Formula, Space group, System, Method, Gd–P nearest-neighbour bond length for charge 0 [Å], Displacement of Gd from the lattice site in charge state 0 [Å]
zinc-blende InP, F-43m, Gd on In's site, DD-RSH-CAM, 2.67, 0.15